First-principles data

compound	space group	system	method	result
monoclinic MgZn2Te3	Cc, No. 9	temperature: 300, mass of: Mg, mass: 65.4	Boltzmann equation in r2SCAN, with Mg's mass set to 65.4	directionally averaged κL at room temperature from the r2SCAN phonon BTE with one element's mass altered 10.72 W m⁻¹ K⁻¹; phonon thermal conductivity κph in the highest-κ direction at room temperature, from the Boltzmann equation with r2SCAN and a modified mass for one element 11.41 W m⁻¹ K⁻¹; smallest principal component of the lattice thermal conductivity tensor at room temperature from the Boltzmann transport equation with r²SCAN and a modified mass for one element 10.37 W m⁻¹ K⁻¹; ratio of maximum to minimum directional lattice thermal conductivity at room temperature from the Boltzmann transport equation with r2SCAN and an altered atomic mass for one element 1.10; direction-averaged κL at room temperature without isotope scattering (r2SCAN phonon BTE, modified atomic mass for one element) 10.98 W m⁻¹ K⁻¹; r²SCAN BTE mode-averaged phonon linewidth normalized by frequency at room temperature with mass substitution on one element 1.00 %
orthorhombic BiScO4	P21212, No. 18	-	G0W0 with spin-orbit coupling	calculated energy gap 2.49 eV
Ruddlesden-Popper Ba2ZrO4	I4/mmm, No. 139	-	r2SCAN+rVV10	pressure coefficient of the mean refractive index 1.96 10⁻³ per GPa; largest stress-optical coefficient 4.90 per TPa; maximum acousto-optic figure of merit M2 for longitudinal waves 1.90 10⁻¹⁵ s³/kg; highest value of the Brillouin figure n⁷p²/(ρv) 48.9 10⁻⁹ m² s/kg
tetragonal ordered Ga0.5Al0.5Sb	P-4m2, No. 115	-	Boltzmann equation in the hybrid HSE06	anisotropy factor κ_lat(max)/κ_lat(min) at room temperature from the BTE with the HSE06 hybrid functional 1.10; lattice contribution to the thermal conductivity at room temperature, minimized over direction (Boltzmann equation, HSE06 hybrid functional) 42.69 W m⁻¹ K⁻¹; average frequency-normalised phonon broadening at room temperature at the HSE06 level 0.4 %; average κL at room temperature (HSE06, BTE) 45.62 W m⁻¹ K⁻¹